Simulation summary

## ZrMnAl [Cmcm], (110) surface
DFT (r2SCAN) results
workfunction: 3.78 eV

## GaIrO₃ [R3̄]
DFT (r2SCAN) results
V/N: 10.4 Å^3/atom

## Dy2Ti2O7 [Fd-3m]
DFT (r2SCAN) results
formation energy per atom: -3.67 eV/atom

## Cu2MgIn2S5 [Cm]
hybrid DFT (HSE06) results
V/N: 21.8 Å^3/atom

## Li₁₁Ti₆O₁₈ [P2₁/m]
r2SCAN+U results
formation energy per atom: -2.81 eV/atom

## TlBi₄In₇S₁₈ [Pm]
HSE06+D3 results
theoretical minimum direct band gap: 2.42 eV
ρ: 5.94 g/cm³
energy above the convex hull of competing phases: 19 meV atom⁻¹

## Bi2Ge2O7 [C2/m]
hybrid DFT (HSE06) results
theoretical band-gap energy: 3.16 eV

## Sc₃RhO₆ [R3̄]
DFT (r2SCAN) results
V/N: 11.6 Å^3/atom